Calculated properties

free pair of neutral boron and lead atoms, lowest electronic state located, positive if the negative end points away from Pb; scalar-relativistic r2SCAN; dipole moment (0.2 Å apart): 2.60 D; dipole moment (0.25 Å apart): 3.21 D; dipole moment (0.3 Å apart): 1.98 D; dipole moment (0.35 Å apart): 0.45 D; dipole moment (0.4 Å apart): -0.67 D; dipole moment (0.45 Å apart): -1.32 D
non-crystalline In-Ga oxide of metal composition In:Ga = 2:1, O atom (bonded to 4 In; 3.34 Å from the defect) at an O vacancy holding one H (charge +1; as H on metal; the missing O was bonded to 2 In and 1 Ga; nearest metals In at 1.9 Å, In at 2.1 Å, Ga at 2.6 Å, Ga at 3.1 Å and Ga at 3.3 Å); r2SCAN (remark: not checked against measurements; a learned potential made the glass; without the cell's charged background, about 0.2 eV higher per unit of positive charge; with the core hole its sign may differ); initial-state O 1s binding-energy shift (relative to its element's mean in the defect-free film): -0.01 eV; initial-state O 1s binding-energy shift (relative to the same atom without the defect): -0.11 eV
a free-standing (010) film of 5 cation layers cut from brookite (Pbca) TiO2, indexed on a 9.2 × 5.4 × 5.1 Å cell, bare; r2SCAN+rVV10 (remark: not checked against measurements); mean bond length in cation layer 1 (counted from the surface, mean of both faces): 1.873 Å; mean bond length in cation layer 2 (counted from the surface, mean of both faces): 1.931 Å; mean bond length in cation layer 3 (counted from the surface, mean of both faces): 1.938 Å
the aqueous cleavage of the Si-N bond of Si(NH2)2(OH)-N(SiH3)2 (a cluster model of silicon nitride) by acid hydrolysis with H3O⁺, 3 further explicit waters, etchant at 1 mol/L, an alternative to the lowest path found, associative path; ωB97M-V/C-PCM//B3LYP-D4 (remark: this method missed its lab check; ωB97M-V's Si-N barriers are far below those from measured etch rates); Gibbs energy barrier at 25 °C (largest rise from the reactants or any minimum reached first): 82.7 kJ/mol
bilayer of WSSe (S-W-Se from the bottom) on MoSSe (Se-Mo-S from the bottom) with its upper layer shifted 5/6 of the cell's long diagonal from AbA AcA stacking, sites lettered from the bottom, anions in capitals, strained to a common lattice, AbA BaB is at 1/3; r2SCAN+rVV10 (remark: not checked against measurements); energy relative to AbA BaB stacking: 46.91 meV per unit cell; interlayer spacing between the facing atomic planes: 3.447 Å; electrostatic potential step (vacuum above minus below): -1.2 mV
wet-etch step in which HF in water breaks the Ge-O bond of Ge(OH)₃-OSiH₃ (cluster model of the oxide formed on SiGe), 3 extra explicit H2O, [etchant] = 1 M, associative pathway; PBE0-D3(BJ)/SMD//B3LYP-D4 (remark: this method missed its lab check; in ωB97M-V/SMD it lies below a neighboring minimum, so is no barrier from that side); Gibbs energy of the second transition state relative to the separated reactants (H transfer, 25 °C): 21.3 kJ/mol
reaction of the silicon oxynitride model cluster Si(NH₂)(OH)₂-OSiH₃ with HF in water to break the Si–O bond, 3 extra explicit H2O, [etchant] = 1 M, associative pathway; r2SCAN-D4/SMD//B3LYP-D4 (remark: this method missed its lab check); Gibbs energy of the third intermediate relative to the separated reactants (adduct, 25 °C): 14.0 kJ/mol; Gibbs energy of the fourth transition state relative to the separated reactants (Si-O breaks, 25 °C): 18.1 kJ/mol; Gibbs energy of the product complex relative to the separated reactants (25 °C): -32.7 kJ/mol
anti-aligned bilayer SnS₂ under interlayer sliding (initial stacking AbC AcB, final stacking AbC BaC), ε_biaxial = -2%, registry given bottom first, anions in caps; LDA (remark: not checked against measurements); 2D elastic constant C11 of one layer: 90.0 N/m; 2D elastic constant C12 of one layer: 24.1 N/m
interstitial H in the subsurface of Si-terminated tetragonal MoSi₂(112), 1.2 H/nm², most stable site at depth ≤ 2.15 Å; RPBE on rescaled rev-vdW-DF2 geometries (remark: the same calculation in rev-vdW-DF2 missed its lab check on pure metals); absorption energy (H taken from gaseous ½ H2, negative if exothermic): 0.82 eV; energy relative to H on the surface: 1.30 eV
OH-terminated amorphous Ta₂O₅ (4.7 OH nm⁻²), reaction O-H* + HfCp2Cl2 → O-Hf(C5H5)2Cl* + HCl (HfCp2Cl2 = dichlorobis(cyclopentadienyl)hafnium), in-plane cell area 1.27 nm², pressure of the gas 10 Pa; transition-state theory on optB88-vdW//r2SCAN+rVV10 (remark: not checked against measurements; one patch of a glass that a learned potential made; the slab has a lower form; with estimated vibrations); log10 of the rate constant of desorption of the gaseous product in s⁻¹ (250 °C): 12.8
Al₀.₆₇Sc₀.₃₃N (wurtzite), Y content 8.33% of cation sites, (0001) film, +1% epitaxial strain, one Al₂₈Sc₁₆Y₄N₄₈ SQS supercell; r2SCAN (remark: the same calculation in r2SCAN+rVV10 missed its lab check); electromechanical coupling kt²: 25.8 %
fluorinated α-Al₂O₃(0001) with 15.3 F/nm², reaction Al(OH)* + F* + H2O(g) → Al(OH)2* + HF(g) at a top Al atom (originally bonded to 3 O and 3 F), surface unit cell of 1.37 nm²; RPBE//r2SCAN+rVV10 (remark: not checked against measurements); reaction energy of the ligand's uptake: 0.43 eV
gas-phase reaction SbH2Et → SbH2 + Et; a collision-limit estimate on CCSD(T)//PBE0-D3(BJ) (remark: not checked against measurements); log10 of an upper bound on the high-pressure rate constant in s⁻¹ (200 °C): -6.0; log10 of an upper bound on the high-pressure rate constant in s⁻¹ (300 °C): -1.7; log10 of an upper bound on the high-pressure rate constant in s⁻¹ (400 °C): 1.4
K_ad on free-standing ML 2H-MoTe₂; dielectric-dependent range-separated hybrid r2SCAN (remark: the defect holds the carrier little better than the perfect sheet does; a charge is only barely stable; such values missed their lab check); transition level above valence band (0/-1): 1.82 eV; transition level below conduction band (0/-1): 0.09 eV; transition level relative to the vacuum level (0/-1): -3.58 eV
replacement of H₂O in [WF₆(H₂O)] by F⁻ to form [WF₇]⁻ in aqueous solution; LC-ωPBE-D3(BJ)/SMD//B3LYP-D4 with no outer waters (remark: the same calculation in ωB97M-V/SMD missed its lab check; the method's mean absolute error on like measurements is 8.8 log units); log10 of the binding constant at 25 °C: 24.0
a-Al₂O₃ on a-In₃GaZn₂O₈, added N atom (bonded to 4 Al at 1.80 to 1.99 Å; 5.3 Å into the amorphous Al2O3 from the interface) at an O vacancy with added N (charge -1; 5.3 Å into the amorphous Al2O3 from the interface) in a stack; PBEsol ΔSCF on HSE06 geometries (remark: atoms' shifts narrowly missed their lab check; one small model of the interface); core-level N 1s binding energy (from the valence band maximum of amorphous In3GaZn2O8, calibrated to one measured line): 394.06 eV
clean RuAl(110) slab, C atom (in C8H12Pt; bonded to H, 2 C and Pt) of reacted Pt(MeCp)Me3 (split into C8H12Pt (on Al and Ru), CH3 (on Al and Ru) and H (on Ru)), θ = 1.00 nm⁻²; r2SCAN ΔSCF on r2SCAN+rVV10 geometries (remark: not checked against measurements; other products may be lower); core-level C 1s binding-energy shift (relative to C bonded to H, 2 C and Pt in gaseous Pt(MeCp)Me3, 1.41, 1.43 and 2.33 Å from its heavy neighbours, after adding the adsorbate-free surface's work function): -1.50 eV; initial-state part of the C 1s shift (relative to C bonded to H, 2 C and Pt in gaseous Pt(MeCp)Me3, 1.41, 1.43 and 2.33 Å from its heavy neighbours, after adding the adsorbate-free surface's work function): 0.63 eV; final-state (screening) part of the C 1s shift (relative to C bonded to H, 2 C and Pt in gaseous Pt(MeCp)Me3, 1.41, 1.43 and 2.33 Å from its heavy neighbours, after adding the adsorbate-free surface's work function): -2.13 eV
Rh(CH₂CHCH) on Al/Rh-terminated RhAl(110); rev-vdW-DF2 (remark: this method missed its lab check); formation energy (against Rh(s), CH4(g) and H2(g)): 3.55 eV
bixbyite In₂O₃, Bi_In center, most favourable atomic arrangement for each defect charge; HSE06 (remark: the supercell may bias an open shell's anisotropy; not checked against measurements); change in formation energy at a hydrostatic volume change of -1.5% (charge +1, Fermi level at the valence band top): 102 meV; change in formation energy at a hydrostatic volume change of +1.5% (charge +1, Fermi level at the valence band top): -98 meV; change in formation energy at -2% biaxial strain in the (001) plane in the most favourable orientation (charge +1, Fermi level at the valence band top): 167 meV; change in formation energy at +2% biaxial strain in the (001) plane in the most favourable orientation (charge +1, Fermi level at the valence band top): -111 meV; change in formation energy at -1% strain under uniaxial stress along [110] in the most favourable orientation (charge +1, Fermi level at the valence band top): 23 meV; change in formation energy at +1% strain under uniaxial stress along [110] in the most favourable orientation (charge +1, Fermi level at the valence band top): -23 meV
freestanding (100)-oriented monoclinic ZrO₂ (P21/c) thin film with a thickness of 6 cation layers, bare slab, in-plane cell relaxed, areas from the unrelaxed cell; r2SCAN+rVV10 (remark: not checked against measurements); mean cation Bader charge in cation layer 1 (counted from the surface, mean of both faces): 2.58 e; mean cation Bader charge in cation layer 2 (counted from the surface, mean of both faces): 2.66 e; mean cation Bader charge in cation layer 3 (counted from the surface, mean of both faces): 2.67 e
thin SiO₂ layer, melted and quenched, on top of an hcp-Ru(0001) surface, 38 atoms/nm² layer, averaged over 2 samples, 101 Å² surface cell; r2SCAN (remark: a learned potential made the layer); mean Ru-O bond length between added atoms and the substrate: 2.23 Å; mean Ru-Si bond length between added atoms and the substrate: 2.65 Å
amorphous HfO₂ surface with an F coverage of 6.7 nm⁻², etch step *HfF5 + HCl(g) → *HfF5-Cl + H (on 1 O) (HCl splitting its H-Cl bond), at a site where one Hf atom starts bonded to F at 1.89, F at 2.06, F at 2.09, F at 2.15, F at 2.16, O at 1.96 Å, 1.19 nm² cell; HSE06-D3(BJ)//r2SCAN+rVV10 (remark: not checked against measurements; one patch of a glass that a learned potential made; one site of one small amorphous model; the surface is metastable, as it has a lower form); activation barrier (from the adsorbed state): 0.39 eV; transition-state energy (relative to the separated reactants): -0.03 eV; reverse barrier: 0.28 eV; overall barrier (largest rise from any state to a later one): 0.39 eV
anation of [AgI₂(H₂O)]⁻ by I⁻ to [AgI₃]²⁻ in aqueous media (leaving group H₂O); ωB97M-V/SMD//B3LYP-D4 with 12 explicit outer waters (remark: this method missed its lab check; the method's mean absolute error on like measurements is 1.8 log units); log10 of the binding constant at 25 °C: 0.4; standard Gibbs energy of reaction at 25 °C: -2.3 kJ/mol
the aqueous equilibrium [Pd(C2H3N3)(H2O)3]²⁺ ⇌ [Pd(C2H3N3)(OH)(H2O)2]⁺ + H⁺, ligand, in any protonation state: 1,2,4-triazole; ωB97M-V/C-PCM//B3LYP-D4 with no outer waters and a literature proton hydration energy (remark: the same calculation in ωB97M-V/SMD missed its lab check); pKa at 25 °C: -4.2
hydrogen interstitial defect in a-In-Zn-O, In/Zn = 1/3, N = 153 atoms, sample 1; HISS (remark: a learned potential made the glass; the activation energy is too high, to judge by measurements); long-range migration barrier from the deepest site (charge +1): 1.25 eV
near-interface dangling-bond defect on a Si atom bonded to three other Si atoms, in HfO₂/SiO₂ on (001) silicon, 0.6 Å into the Si from interface 4, the lower (001) face of Si against SiO2, total charge 0, reaction: Si-H + H2O → Si-OH + H2; RPBE (remark: one path at one site in one model; an end point may not be fully relaxed; the products have a lower arrangement; not checked against measurements); energy of the final state relative to the neutral passivated site alone and H2O in the gas: 0.83 eV
aqueous-phase reaction of HF, aided by H₃O⁺, with the silicon nitride model compound Si(NHSiH₃)₂(OH)-NHSiH₃ to break the Si–N bond, associative reaction path, 1 M etchant as a preformed complex, 3 added explicit waters; ωB97M-V/SMD//B3LYP-D4 (remark: this method missed its lab check); Gibbs energy of the product complex relative to the separated reactants (25 °C): -60.7 kJ/mol
C in place of one Ta atom 1.2 Å below the Si-terminated TaSi2(10-12) surface, C relaxes off the site; r2SCAN+rVV10 on rescaled rev-vdW-DF2 geometries (remark: the same calculation in rev-vdW-DF2 missed its lab check on pure metals; metastable, as the impurity lies lower away from the site; reference state: a host atom moved far off its site; reference state: metastable, as the impurity lies lower away from the site); segregation energy (from the like site 4.2 Å deep, negative if this site is favored): -1.85 eV
Ir, migration of the Co_Ir–V_Ir pair, path: the lowest for long-range travel; RPBE (remark: the same calculation in PBEsol missed its lab check); lowest principal value of the saddle's elastic dipole less the ground state's orientation average (positive if it expands the crystal): -1.0 eV; middle principal value of the saddle's elastic dipole less the ground state's orientation average (positive if it expands the crystal): 3.3 eV; highest principal value of the saddle's elastic dipole less the ground state's orientation average (positive if it expands the crystal): 13.6 eV
bare rutile SnO2(110), reaction SiMe3(NMe2) → SiMe3* + NMe2* (dissociative adsorption), surface cell area 1.29 nm²; r2SCAN+rVV10 (remark: not checked against measurements; charge probably enters the slab's conduction band, so it's sensitive to the k-mesh and method; sensitive to the slab's thickness; the path was followed in a higher electronic state); reaction energy (from the separated reactants to the product): -2.73 eV
B₄C (Cm), Asᵢ center; r2SCAN (remark: the spin is unsure; a lower state may be missing); unpaired electrons (charge -1): 0.0; unpaired electrons (charge -3): 0.0
Al₀.₇₅Sc₀.₂₅N (wurtzite), B content 2.08% of cation sites, no applied stress, one quasirandom Al₃₅Sc₁₂BN₄₈ supercell, single-domain homogeneous reversal by way of the h-BN-type structure; HSE06 on r2SCAN+rVV10 geometries; calculated band gap (at the transition state): 3.05 eV